Relaxed structures from a DFT study of an ordered monolayer of the carboxylic acid C12H22O2 (R-COOH → RCOO* + H*, R = undec-10-enyl, H* on a surface anion) on bare monoclinic ZrO2(-111)

They can include metastable forms, forms that only their symmetry keeps from distorting, and reference structures, such as a clean host or a free molecule. Many lattices were held, and may come from another functional. Learned potentials proposed many of the starting structures, and made any amorphous part.

A slab (24 C, 44 H, 28 O and 12 Zr atoms), relaxed in rev-vdW-DF2 with the first 12 atoms held:
108
Lattice="6.3199 3.705 0 -5.6504 3.705 0 0 0 42" pbc="T T F"
O -3.968 3.232 1
O 5.032 4.147 1.446
O -1.214 4.237 1.537
Zr -2.443 2.347 1.899
O 2.582 4.364 1.927
O 1.8 2.027 2.142
Zr 3.832 2.599 2.155
Zr 0.589 0.353 2.428
Zr 0.657 3.833 2.431
O 0.226 5.848 2.948
O -0.562 2.257 3.149
O -3.377 3.098 3.498
O 3.773 2.973 4.14
O 1.047 3.919 4.526
O 0.242 0.307 4.752
Zr -0.111 5.782 5.081
O -1.401 4.166 5.216
Zr -0.27 2.314 5.318
Zr -3.357 3.57 5.505
O -2.216 1.729 5.616
Zr 2.818 3.851 5.778
O 1.798 1.882 6.053
O 1.669 5.688 6.311
O 4.507 2.9 6.673
O -0.227 2.777 7.383
O -2.997 3.697 7.716
O 2.457 3.74 7.916
Zr 1.479 1.775 8.184
O 0.189 0.189 8.299
Zr 2.005 5.763 8.484
Zr 4.553 3.374 8.711
O 0.041 5.167 8.776
Zr -1.252 3.558 9.028
O -2.296 1.652 9.156
O -2.438 5.452 9.511
O 0.5 2.568 9.868
H -2.658 5.425 10.577
O 1.793 6.315 10.572
H 0.471 2.345 10.816
O 5.3 3.311 10.802
O -1.41 3.546 11.279
C 0.754 6.602 11.272
O -2.862 5.147 11.927
C -2.068 4.182 12.176
H 1.181 4.271 12.624
H 2.672 5.202 12.647
C 0.882 6.41 12.761
C 1.669 5.141 13.104
H -4.922 3.598 13.161
H -0.131 6.402 13.197
H -1.531 1.671 13.456
H -0.052 2.63 13.497
C -1.871 3.804 13.634
C -1.061 2.545 13.941
H -2.876 3.741 14.089
H -1.405 4.685 14.115
H 2.093 2.772 14.488
H 3.578 3.714 14.508
C 1.781 4.91 14.606
C 2.57 3.651 14.961
H 0.769 4.846 15.052
H 2.256 5.789 15.082
H 0.848 1.108 15.399
H 5.669 3.881 15.434
C -0.943 2.322 15.454
C -0.159 1.072 15.857
H -1.958 2.269 15.896
H -0.469 3.21 15.915
H -2.717 4.992 16.434
H -1.196 5.886 16.378
C 2.695 3.438 16.468
C 3.453 2.169 16.853
H 1.683 3.41 16.918
H 3.195 4.315 16.922
H -3.915 3.338 17.305
C -0.018 0.903 17.373
H 0.88 6.161 17.374
H -1.024 0.896 17.837
H 0.495 1.787 17.795
C -4.915 3.34 17.782
H -0.308 4.412 18.249
H -1.838 3.546 18.386
C -2.036 5.706 18.362
H 2.619 2.013 18.845
H 4.15 2.878 18.771
C -1.292 4.432 18.758
H 1.78 4.723 19.242
H 3.312 5.595 19.24
C -4.751 3.175 19.294
H -4.205 4.045 19.707
C 2.298 5.593 19.685
H 0.573 6.904 19.775
H 0.62 2.913 20.009
C -1.072 4.313 20.27
H -0.569 5.239 20.611
C -0.234 3.132 20.664
H -2.04 4.291 20.801
H 4.179 4.068 20.991
C 2.43 5.395 21.201
H -3.409 2.596 21.621
C 3.25 4.191 21.563
C -0.412 2.373 21.747
H 1.435 5.327 21.675
H 0.265 1.547 21.982
H -1.234 2.545 22.448
C 2.953 3.306 22.518
H 3.612 2.463 22.741
H 2.04 3.393 23.112

A slab (24 C, 44 H, 28 O and 12 Zr atoms), relaxed in rev-vdW-DF2 with the first 12 atoms held:
108
Lattice="6.3199 3.705 0 -5.6504 3.705 0 0 0 42" pbc="T T F"
O -3.968 3.232 1
O 5.032 4.147 1.446
O -1.214 4.237 1.537
Zr -2.443 2.347 1.899
O 2.582 4.364 1.927
O 1.8 2.027 2.142
Zr 3.832 2.599 2.155
Zr 0.589 0.353 2.428
Zr 0.657 3.833 2.431
O 0.226 5.848 2.948
O -0.562 2.257 3.149
O -3.377 3.098 3.498
O 3.76 2.949 4.139
O 1.042 3.897 4.529
O 0.255 0.319 4.748
Zr -0.109 5.778 5.069
Zr -0.267 2.304 5.338
O -1.393 4.166 5.273
Zr -3.362 3.561 5.511
O -2.228 1.728 5.571
Zr 2.814 3.86 5.773
O 1.814 1.87 6.125
O 1.649 5.691 6.296
O 4.548 2.965 6.64
O -0.278 2.679 7.41
O -3.022 3.548 7.738
O 2.502 3.81 7.898
Zr 1.479 1.767 8.256
O 0.217 0.172 8.458
Zr 1.96 5.758 8.519
O 0.025 5.156 8.625
Zr 4.533 3.256 8.681
Zr -1.27 3.639 8.997
O -2.383 5.466 9.306
O -2.333 1.569 9.419
O 0.518 2.705 9.883
H -2.28 1.672 10.4
O 1.705 6.038 10.652
O 5.295 3.236 10.797
H 0.611 2.842 10.851
O -1.835 3.468 11.026
C 0.746 6.579 11.325
H 3.568 2.373 12.129
C -1.412 4.1 12.104
H -3.384 4.908 12.27
O -0.287 3.886 12.586
C -2.374 5.141 12.642
C 0.941 6.765 12.809
H -0.058 1.497 12.934
H -4.296 3.091 13.014
H 4.799 4.234 13.047
H 0.57 5.827 13.268
C -0.467 0.569 13.373
H 2.91 3.785 14.045
H 1.445 2.819 14.11
C -2.375 5.361 14.152
C 2.463 2.895 14.532
H -1.336 5.456 14.515
H -2.79 4.469 14.658
C -0.422 0.67 14.899
H -2.213 1.872 15.003
H -0.72 2.807 14.963
H 0.628 0.711 15.246
H 5.468 3.459 15.348
C -1.178 1.902 15.401
H 0.582 4.346 15.945
H 2.08 5.278 15.941
C 2.371 3.133 16.038
C 1.59 4.398 16.401
H 1.896 2.258 16.52
H 3.39 3.194 16.469
C -1.235 2.038 16.923
H -3.003 3.282 16.946
H -1.489 4.185 16.942
H -0.206 2.054 17.331
H -1.717 1.144 17.36
C -1.981 3.295 17.375
H -0.31 5.865 17.812
H 1.207 6.764 17.833
C 1.457 4.616 17.908
C 0.695 5.889 18.278
H 0.956 3.741 18.361
H 2.465 4.649 18.366
H -3.826 4.733 18.815
C -2.084 3.462 18.892
H -2.306 5.621 18.886
H -2.599 2.585 19.327
H -1.071 3.463 19.339
C -2.828 4.736 19.295
H -0.301 0.823 19.58
H 4.466 3.716 19.778
C 0.556 6.103 19.786
C 5.512 3.717 20.141
H 0.011 5.255 20.24
H 1.562 6.089 20.246
H 0.917 2.549 20.481
C -3.013 4.9 20.808
C 1.749 2.352 21.171
H -3.46 3.965 21.202
H -2.036 5 21.316
C 5.537 4.058 21.604
H 3.742 5.183 21.712
H -5.564 3.696 22.17
C 4.624 4.801 22.233
C 1.866 3.11 22.262
H 1.156 3.913 22.476
H 2.671 2.955 22.984
H -1.597 1.351 23.29

A slab (24 C, 44 H, 28 O and 12 Zr atoms), relaxed in rev-vdW-DF2 with the first 12 atoms held:
108
Lattice="6.3199 3.705 0 -5.6504 3.705 0 0 0 42" pbc="T T F"
O -3.968 3.232 1
O 5.032 4.147 1.446
O -1.214 4.237 1.537
Zr -2.443 2.347 1.899
O 2.582 4.364 1.927
O 1.8 2.027 2.142
Zr 3.832 2.599 2.155
Zr 0.589 0.353 2.428
Zr 0.657 3.833 2.431
O 0.226 5.848 2.948
O -0.562 2.257 3.149
O -3.377 3.098 3.498
O 3.769 2.973 4.136
O 1.047 3.907 4.527
O 0.254 0.316 4.755
Zr -0.107 5.778 5.067
O -1.402 4.165 5.223
Zr -0.267 2.312 5.334
Zr -3.358 3.561 5.513
O -2.219 1.724 5.594
Zr 2.813 3.862 5.774
O 1.82 1.881 6.1
O 1.65 5.688 6.309
O 4.514 2.905 6.643
O -0.261 2.774 7.385
O -2.987 3.554 7.741
O 2.526 3.849 7.93
Zr 1.501 1.771 8.223
O 0.188 0.195 8.31
Zr 1.973 5.82 8.529
Zr 4.519 3.273 8.669
O 0.07 5.192 8.737
Zr -1.204 3.645 9.044
O -2.368 5.445 9.312
O -2.346 1.669 9.499
O 0.515 2.587 9.808
H -2.324 1.604 10.48
H 0.835 3.002 10.702
O 5.248 3.362 10.696
O 1.747 6.392 10.692
O -1.345 3.723 11.308
C 0.696 6.823 11.29
O 0.812 3.663 12.008
C -0.435 3.713 12.23
H 4.56 4.61 12.825
C 0.681 7.072 12.785
H 4.227 2.892 12.885
H 0.702 0.502 12.987
C 4.908 3.665 13.282
H 1.123 6.187 13.275
H -2.878 3.075 13.644
H -2.689 4.828 13.621
C -0.826 3.731 13.694
H -0.434 2.783 14.113
C -2.286 3.902 14.071
H -0.207 4.513 14.17
H 2.643 3.153 14.721
H 2.883 4.894 14.7
C 4.722 3.755 14.796
H -0.991 0.873 15.216
C 3.249 3.961 15.171
H -0.554 6.536 15.279
C -2.433 3.938 15.594
H 1.36 1.335 15.655
H -4.487 3.286 15.678
H -2.012 3.006 16.02
H -1.809 4.758 16
C -3.868 4.108 16.08
H 0.926 3.373 16.601
H 1.133 5.126 16.589
C 2.994 4.018 16.677
C 1.519 4.195 17.047
H 3.376 3.091 17.149
H 3.583 4.842 17.123
C -3.996 4.139 17.603
H -0.208 1.526 17.652
H 5.919 3.479 17.659
H -3.572 3.205 18.021
H -3.375 4.959 18.012
C 0.212 0.594 18.079
H -0.784 3.582 18.471
H -0.59 5.335 18.54
C 1.279 4.231 18.556
C -0.191 4.386 18.946
H 1.676 3.301 19.008
H 1.868 5.053 19.006
H -1.849 1.674 19.534
C 0.042 0.62 19.598
H 4.317 3.623 19.628
H 0.646 1.445 20.023
C 4.9 4.48 20.018
H 1.126 7.101 20.038
H -2.536 3.771 20.23
C -0.411 4.341 20.463
H 0.054 3.409 20.844
C -1.857 4.356 20.864
H 0.131 5.168 20.956
H 2.608 3.835 21.399
C 4.683 4.568 21.534
C 3.227 4.59 21.901
C -2.362 4.975 21.934
H -1.129 1.75 21.953
H 5.164 3.685 21.999
H -3.424 4.909 22.182
H -1.734 5.557 22.614
C 2.652 5.425 22.77
H 1.585 5.364 22.998
H -3.093 2.49 23.29

A slab (12 C, 22 H, 26 O and 12 Zr atoms), relaxed in rev-vdW-DF2 with the first 12 atoms held:
72
Lattice="6.3199 3.705 0 -5.6504 3.705 0 0 0 42" pbc="T T F"
O -3.968 3.232 1
O 5.032 4.147 1.446
O -1.214 4.237 1.537
Zr -2.443 2.347 1.899
O 2.582 4.364 1.927
O 1.8 2.027 2.142
Zr 3.832 2.599 2.155
Zr 0.589 0.353 2.428
Zr 0.657 3.833 2.431
O 0.226 5.848 2.948
O -0.562 2.257 3.149
O -3.377 3.098 3.498
O 3.768 2.963 4.141
O 1.049 3.917 4.525
O 0.244 0.312 4.752
Zr -0.098 5.776 5.055
O -1.397 4.166 5.223
Zr -0.274 2.313 5.347
Zr -3.361 3.574 5.515
O -2.221 1.721 5.618
Zr 2.791 3.858 5.775
O 1.798 1.874 6.089
O 1.654 5.7 6.325
O 4.53 2.909 6.643
O -0.212 2.813 7.395
O -3 3.653 7.704
O 2.44 3.754 7.882
Zr 1.514 1.776 8.263
O 0.226 0.179 8.477
Zr 2.07 5.763 8.526
Zr 4.548 3.298 8.603
O 0.126 5.194 8.946
Zr -1.259 3.614 9.014
O -2.219 1.562 9.092
O -2.343 5.48 9.357
O 0.484 2.633 9.942
O -4.021 2.794 10.585
H 0.324 2.115 10.752
O -1.904 3.274 11.165
C -3.017 2.7 11.384
H 4.126 3.922 11.429
H -0.622 5.419 12.335
C 4.178 4.334 12.455
H -1.115 1.02 12.584
H 2.142 5.103 12.603
C 3.17 5.492 12.578
H 2.913 2.77 13.222
H 0.029 3.087 13.233
C 3.909 3.202 13.439
C -0.688 5.803 13.371
H -2.966 2.344 13.513
H 0.305 6.228 13.615
H -2.002 4.252 14.092
H 0.913 0.828 14.339
C 0.025 3.509 14.256
C -0.994 4.646 14.32
H 1.037 3.919 14.427
H 3.853 3.606 14.469
H -1.23 1.944 15.081
C 0.834 1.328 15.325
C -0.246 2.407 15.281
H -1.046 5.031 15.359
H 1.816 1.805 15.505
H 0.315 7.137 16.213
H -0.329 2.864 16.287
C -5.068 3.983 16.417
H 1.306 4.899 16.525
C -3.933 3.019 16.587
C 2.277 5.393 16.623
H -2.939 3.473 16.698
H 3.149 4.75 16.767
H 0.426 0.817 17.374

A slab (12 C, 22 H, 26 O and 12 Zr atoms), relaxed in rev-vdW-DF2 with the first 12 atoms held:
72
Lattice="6.3199 3.705 0 -5.6504 3.705 0 0 0 42" pbc="T T F"
O -3.968 3.232 1
O 5.032 4.147 1.446
O -1.214 4.237 1.537
Zr -2.443 2.347 1.899
O 2.582 4.364 1.927
O 1.8 2.027 2.142
Zr 3.832 2.599 2.155
Zr 0.589 0.353 2.428
Zr 0.657 3.833 2.431
O 0.226 5.848 2.948
O -0.562 2.257 3.149
O -3.377 3.098 3.498
O 3.768 2.965 4.14
O 1.048 3.917 4.525
O 0.244 0.312 4.752
Zr -0.099 5.778 5.057
O -1.398 4.167 5.222
Zr -0.274 2.313 5.343
Zr -3.362 3.573 5.514
O -2.221 1.723 5.618
Zr 2.791 3.86 5.774
O 1.8 1.874 6.088
O 1.654 5.701 6.324
O 4.527 2.911 6.644
O -0.211 2.814 7.389
O -3 3.648 7.706
O 2.439 3.762 7.88
Zr 1.511 1.779 8.256
O 0.224 0.183 8.457
Zr 2.072 5.765 8.532
Zr 4.545 3.308 8.606
Zr -1.258 3.62 9.004
O 0.129 5.201 8.954
O -2.23 1.56 9.129
O -2.348 5.487 9.344
O 0.468 2.624 9.939
O -4.063 2.857 10.594
H 0.288 2.105 10.743
O -1.934 3.385 11.122
C -3.113 3.028 11.437
H 1.63 1.821 12.468
C -3.408 2.798 12.9
H 1.863 6.187 13.002
H -2.765 1.957 13.224
H 0.661 4.157 13.375
C 1.549 1.475 13.517
H -2.088 4.378 13.543
H 0.514 1.101 13.649
C -3.114 4.035 13.757
H 2.776 3.103 14.232
H -0.174 6.36 14.332
C 0.713 3.739 14.4
C 1.79 2.656 14.458
H -0.276 3.282 14.59
H -3.138 3.747 14.824
H -1.481 1.187 15.113
H 1.95 5.305 15.24
C 0.952 4.862 15.411
C -0.104 5.965 15.366
H 1.863 2.275 15.497
H -1.095 5.532 15.592
H -5.12 3.804 16.151
C 4.821 4.567 16.175
C 5.828 3.418 16.326
H 3.798 4.202 16.371
H 0.985 4.433 16.432
C -1.205 2.042 17.05
H -0.173 2.417 17.017
H 0.163 6.756 17.369
C -2.09 2.653 17.843
H -3.127 2.311 17.91
H -1.814 3.514 18.455

A slab (12 C, 22 H, 26 O and 12 Zr atoms), relaxed in rev-vdW-DF2 with the first 12 atoms held:
72
Lattice="6.3199 3.705 0 -5.6504 3.705 0 0 0 42" pbc="T T F"
O -3.968 3.232 1
O 5.032 4.147 1.446
O -1.214 4.237 1.537
Zr -2.443 2.347 1.899
O 2.582 4.364 1.927
O 1.8 2.027 2.142
Zr 3.832 2.599 2.155
Zr 0.589 0.353 2.428
Zr 0.657 3.833 2.431
O 0.226 5.848 2.948
O -0.562 2.257 3.149
O -3.377 3.098 3.498
O 3.772 2.984 4.15
O 1.052 3.914 4.524
O 0.247 0.309 4.75
Zr -0.118 5.779 5.093
O -1.41 4.172 5.198
Zr -0.263 2.309 5.292
Zr -3.369 3.57 5.503
O -2.211 1.732 5.622
Zr 2.819 3.853 5.805
O 1.803 1.885 6.092
O 1.658 5.678 6.322
O 4.519 2.911 6.705
O -0.19 2.866 7.318
O -3.029 3.655 7.66
O 2.462 3.77 7.968
Zr 1.523 1.789 8.245
O 0.208 0.222 8.378
Zr 2.025 5.79 8.528
Zr 4.535 3.338 8.771
Zr -1.257 3.594 8.84
O 0.093 5.18 8.833
O -2.276 1.705 9.208
O -2.374 5.4 9.381
O 0.319 2.552 9.944
H -0.039 1.778 10.431
O 1.789 6.223 10.676
O 5.358 3.391 10.861
C 0.703 6.438 11.323
H -0.39 4.155 11.616
H -1.533 5.183 12.506
H -1.604 2.156 12.627
C -0.541 4.701 12.565
C 0.552 5.787 12.674
H 1.515 5.339 12.956
H 0.266 6.539 13.429
C -1.614 2.647 13.62
H -2.592 3.166 13.685
H 0.488 3.158 13.663
C -0.488 3.68 13.699
H 3.627 3.796 13.657
H -0.549 1.058 14.626
C -1.522 1.579 14.711
H 2.577 1.714 14.68
H -0.524 4.197 14.677
C 3.663 4.261 14.663
H 2.696 4.784 14.792
H -4.053 3.248 15.627
H -0.907 6.349 15.611
H -1.511 2.06 15.708
C 2.636 2.161 15.692
C 3.779 3.175 15.732
H 1.673 2.678 15.856
C -3.927 3.697 16.623
H -1.87 4.27 16.582
H 3.819 3.649 16.731
C -2.861 4.745 16.73
H 0.839 6.227 17.469
C -4.718 3.289 17.618
H -2.854 5.171 17.749
H -4.63 3.71 18.624
